{"compound": "gaseous BH2(NH2)", "system": "name: aminoborane", "method": "ωB97M-V without VV10//ωB97X-D3(BJ)", "remark": "not checked against measurements", "mean static electronic polarizability volume α′ [Å3]": 3.96}
{"compound": "clean (110) surface of tungsten", "system": "bis(ethylbenzene)molybdenum adsorbed on a full inhibitor layer of acetic acid (bound by AcOH → C2H3O2* + ½ H2; 7.4 per nm²), less one molecule per cell,, 1.48 nm² periodic slab model", "method": "r2SCAN+rVV10", "shortest H···H distance between the molecule and an inhibitor [Å]": 2.22, "vertical position of the precursor's Mo atom relative to the topmost non-hydrogen atom of the unperturbed layer, positive above [Å]": 4.3, "q_Bader of the adsorbed molecule [e]": 0.00}
{"compound": "the reaction Al(N(CH3)2)3(g) + IrF6(g) + 3/2 H2(g) → IrAl(s) + 3 CH3NCH2(g) + 6 HF(g)", "method": "CCSD(T) with measured sublimation enthalpies and rev-vdW-DF2's formation energy of the solid", "change in enthalpy on reaction, ΔH, at 298 K [eV]": -5.66}
{"compound": "hydroxylated α-Al2O3(0001), with 15.3 bridging OH per nm²", "system": "C atom (bonded to 2 H, C and Al; one of 3 alike) of intact adsorbed AlEt3, coverage 0.73 per nm²", "method": "PBEsol ΔSCF on r2SCAN+rVV10 geometries", "remark": "not checked against measurements", "core-level shift (CLS) of C 1s relative to carbon bonded to 2 H, one C and one Al in the free AlEt3 molecule [eV]": -1.79}
{"compound": "gaseous PH2(CF3)⁻", "system": "doublet, anion of: (trifluoromethyl)phosphine", "method": "ωB97X-D3(BJ)", "remark": "the ion is at best metastable", "P(center)–H(ligand) distance [Å]": 1.419, "P–C interatomic distance [Å]": 2.518, "∠C–P–H [degrees]": 82, "H-P-H bond angle [degrees]": 94}
{"compound": "the bcc Mo(110) / about 20 Å of melt-quenched TaN / bcc Mo(110) junction", "system": "mean of 3 small samples, listed from the bottom up, close-packed rows parallel", "method": "DFT (r2SCAN)", "remark": "this method missed its lab check; a learned potential made the glass; it has moments that may be an artifact", "rigid work of separation at the weakest rigid cut [J/m^2]": 4.71, "W_sep (relaxed) at the weakest rigid cut [J/m^2]": 2.89}
{"compound": "amorphous HfO2 with 6.7 OH per nm²", "system": "reaction O-H* + Hf(MeCp)2Me(OMe) → O-Hf(MeCp)2Me* + MeOH (Hf(MeCp)2Me(OMe) = methoxo(methyl)bis(methylcyclopentadienyl)hafnium) at a full inhibitor layer of trimethoxy(propyl)silane (bound by Si(nPr)(OMe)3 + H* → SiC5H13O2* + CH4O; 2.5 per nm²), less one molecule per cell,, 1.19 nm² cell", "method": "HSE06-D3(BJ)//r2SCAN+rVV10", "remark": "not checked against measurements; from a constrained structure, not a true saddle; one patch of a glass that a learned potential made; the products lie above the transition state", "TS energy relative to separated reactants [eV]": 0.56, "ΔETS = ETS(with inhibitor) − ETS(without inhibitor), best site on each surface [eV]": 1.40}
{"compound": "Ti(C6H6)(NH3)* on N/Ti-terminated TiN(100)", "method": "RPBE//rev-vdW-DF2", "remark": "the same calculation in rev-vdW-DF2 missed its lab check", "formation energy relative to Ti(s), CH4(g), NH3(g) and H2(g) [eV]": 7.67}
{"compound": "gaseous Zn(NMe2)2", "method": "PBE0-D3(BJ)", "d_Zn-N (central atom-ligand bond) [Å]": 1.789, "q_IAO of the central Zn [e]": 1.35, "Bader charge of the central Zn atom [e]": 1.06}
{"compound": "amorphous In-Ga oxide (In:Ga = 1:2)", "system": "Ga atom (bonded to 4 O; 3.28 Å from the defect) at interstitial H (charge -1; as a hydroxyl; nearest metals Ga at 2.3 Å, Ga at 2.6 Å, Ga at 2.7 Å, In at 2.8 Å and Ga at 3.1 Å)", "method": "HSE06 on r2SCAN geometries", "remark": "such values missed their lab check; a learned potential made the glass; metals trap two of the electrons, and in HSE06 such forms are almost never as stable as charge +1; includes a lasting rearrangement of the glass", "⁷¹Ga quadrupolar coupling constant C_Q [MHz]": 19.3}
{"compound": "amorphous InGaZnO_x (In/Ga/Zn molar ratio 1/2/1)", "system": "99 O atoms, sample 1, generated by quenching, no defect introduced", "method": "DFT (r2SCAN)", "remark": "not checked against measurements; a learned potential made the glass", "average O 1s binding energy of the 7 atoms bound to 1 In, 1 Ga and 2 Zn relative to that of all O atoms (initial-state approximation) [eV]": 0.30}
{"compound": "CH2CCH(ads) → CH2CC(ads) + H(ads) on the Cu(111) surface", "method": "r2SCAN+rVV10//rev-vdW-DF2", "remark": "the same calculation in rev-vdW-DF2 missed its lab check", "activation energy from the adsorbed reactant [eV]": 1.41}
{"compound": "gaseous SiHClBr2", "system": "name: dibromochlorosilane", "method": "ωB97M-V//ωB97X-D3(BJ)", "remark": "not checked against measurements", "adiabatic electron affinity (AEA) [eV]": 0.83, "anion vertical electron detachment energy (VEDE) [eV]": 2.71}
{"compound": "monolayer GaSe-type AlS on a polar monolayer of CuInP2S6", "system": "√3×√3 on 1×1 cells, rotated by 30°, the polar layer strained to fit, the polar layer's dipole away from GaSe-type AlS, which lies on its side without the Cu", "method": "rev-vdW-DF2", "remark": "not checked against measurements", "valence band offset (GaSe-type AlS's edge minus the polar layer's) [eV]": 0.131, "valence band edge of GaSe-type AlS relative to the vacuum below the polar layer [eV]": -5.945, "conduction band offset (GaSe-type AlS's edge minus the polar layer's) [eV]": 0.701, "conduction band edge of GaSe-type AlS relative to the vacuum below the polar layer [eV]": -3.866}
{"compound": "CH3CN adsorbate on Ni(111)", "method": "detailed balance with unit sticking on RPBE//rev-vdW-DF2", "remark": "the same calculation in rev-vdW-DF2 missed its lab check on binding energies", "log10(k_des/s⁻¹) at 200 °C": 11.6, "log10(k_des/s⁻¹) at 300 °C": 12.5, "log10(k_des/s⁻¹) at 400 °C": 13.1}
{"compound": "isolated system of one neutral helium atom and one neutral tellurium atom", "system": "lowest state found, impact parameter b = 0, vs. Ecm", "method": "scalar-relativistic LDA", "remark": "not checked against measurements", "distance of closest approach at 1000 eV [Å]": 0.287, "distance of closest approach at 3000 eV [Å]": 0.1641}
{"compound": "gas-phase protolysis MoO2Cl2 + HN(CH3)2 → MoO2(N(CH3)2)Cl + HCl", "method": "ωB97X-D3(BJ)", "ΔS of reaction at 1 bar and 298 K [J/(mol K)]": -18.9, "ZPE correction to ΔH_rxn [kJ/mol]": -12.5}
{"compound": "low-density a-InGaZnO4 model with ρ = 4.75 g·cm⁻³", "system": "O atom (bonded to 3 In; 3.65 Å from the defect) at an O vacancy (charge +2; the missing O was bonded to 3 In; nearest metals In at 2.4 Å, In at 2.6 Å, In at 2.9 Å, Zn at 3.1 Å and In at 4.0 Å)", "method": "LAK on r2SCAN geometries", "remark": "such values missed their lab check; a learned potential made the glass; the sign means little, as η is near 1", "¹⁷O C_Q [MHz]": -3.90}
{"compound": "otherwise clean Si(001)-2×1, with one Ge atom just under the site", "system": "reaction H* + H* → H2(g) (recombinative desorption) at the two atoms of one dimer (Si-H and Si-H), 2.36 nm² cell", "method": "RPBE//r2SCAN+rVV10", "remark": "r2SCAN+rVV10 missed its lab check on barriers", "activation energy [eV]": 2.33, "reverse activation energy from the adsorbed products [eV]": 0.65}
{"compound": "(Mg, Hf)-codoped w-GaN with Mg on 16.7% and Hf on 16.7% of cation sites", "system": "zero stress, one Ga32Mg8Hf8N48 special quasirandom structure (SQS)", "method": "r2SCAN+rVV10", "remark": "not checked against measurements", "static dielectric constant perpendicular to c at fixed strain": 10.16, "static dielectric constant along c at fixed strain": 12.33}
{"compound": "Al3Ti (titanium trialuminide)", "space_group": "#139", "system": "(213) slab, outer planes as cut: Al/Al/Al/Ti at depths of 0.0/0.4/0.7/1.1 Å, axes: 3.8 × 3.8 × 8.6 Å", "method": "rev-vdW-DF2", "remark": "not checked against measurements", "E_vac − EF [eV]": 4.33}
{"compound": "amorphous In-Ga oxide (In:Ga = 1:1)", "system": "In atom (neighbours O at 2.04, 2.05 and 2.11 Å; nearest metal Ga at 3.02 Å; 1.97 Å from the defect) at an O vacancy holding one H (charge 0; as H on metal; the missing O was bonded to 3 Ga; nearest metals Ga at 1.8 Å, In at 2.0 Å, Ga at 2.7 Å, Ga at 3.3 Å and Ga at 3.4 Å)", "method": "HSE06 on r2SCAN geometries", "remark": "a learned potential made the glass; this form is never the stable one in HSE06", "l = 0 component of the spin population in the atom's PAW augmentation sphere [electrons]": 0.032, "p component of the local spin magnetization in the PAW sphere [electrons]": 0.059, "spin-up minus spin-down d occupation in the atom's PAW sphere [electrons]": 0.017}
{"compound": "reaction TiCpCl3* + SiI3* → TiCpCl2* + SiClI3* on Si-terminated TiSi(210) (axes b < c < a)", "method": "harmonic transition-state theory on r2SCAN+rVV10//rev-vdW-DF2", "remark": "the same calculation in rev-vdW-DF2 missed its lab check on barriers; an adsorbate has partly split; a lower path, on which other bonds change too, may exist; a much lower path may exist; further bonds break past the saddle", "log10 of the forward rate constant in site⁻¹ s⁻¹ at 200 °C and unit coverages": 0.3, "log10 of the forward rate constant in site⁻¹ s⁻¹ at 300 °C and unit coverages": 2.3, "log10 of the forward rate constant in site⁻¹ s⁻¹ at 400 °C and unit coverages": 3.8, "common logarithm of the rate constant of the back reaction in s⁻¹ per site, at 300 °C and unit coverages": 2.8}
{"compound": "I2(ads) → 2 I(ads) on mixed-terminated (Al/Ni) NiAl(110)", "method": "rev-vdW-DF2", "remark": "this method missed its lab check; no saddle, as the path falls straight to the products; a reactant or product has no intact minimum", "maximum energy along the proposed reaction path, relative to the gas-phase reactant [eV]": -2.54}